Calculated properties

In4 La1 Rh3 [Im3̄m]
functional: HISS
remark: doubtful: it includes the strain energy of another functional's geometry
energy of mixing from RhIn and LaIn in the Pm-3m structure: 632.2 meV/atom

In4 La3 Rh1 [Im3̄m]
functional: r²SCAN
remark: doubtful: the cell and its end members may not have kept one structure
energy of mixing from RhIn and LaIn in the Pm-3m structure: 333.5 meV/atom